Calculated properties

When ordered ScIn0.5Ga0.5O3 in R3 (uniaxial strain ε = +1.5% along [11-20]) is calculated with mBJ (remark: doubtful), the hole effective mass (harmonic mean over directions) is 2.453 mₑ.